Compound; Case; Method; Remark; Pressure derivative of the (+1/0) level position above the valence-band maximum [meV/GPa]; Pressure coefficient of EC − ε(+1/0) [meV/GPa]
rhombohedral perovskite LaAlO3; oxygen divacancy (v_O–v_O), in its lowest form at each charge; HSE06; "rough, as the host's stress is far from linear; not checked against measurements"; -6; -3